We ran a mean-field microkinetic model on optB88-vdW//rev-vdW-DF2 (worse than guessing on published processes) on thermal atomic layer deposition of ruthenium on Ru(10-15) from ruthenium acetylacetonate (Ru(acac)3) and O$_{2}$ (doses: 10 Pa for 2 s then 100 Pa for 10 s, with 5 s purges, acac: acetylacetonate) (remark: this model missed its lab check; every site acts as a step edge in the model; the precursor already loosens a ligand as it lands; the model has no sink for the precursor's carbon, so any that stays limits growth; saturation is unsure, as dense layers rebuild the surface; self-limited growth) and found that its net growth per cycle (GPC) of Ru at 300 °C is 3.1 atoms/nm².